Calculated properties

Compound; Symmetry; Method; Result
tetragonal OsGaTl; I4mm, no. 107; AM05; "density of states within about 0.2 eV of the Fermi energy 0.240 states/eV per atom; Fermi-surface average of vF 4.805 10⁵ m/s"
Fe6SnGe; P4/mmm; LDA; mean atomic volume 11.9 Å^3/atom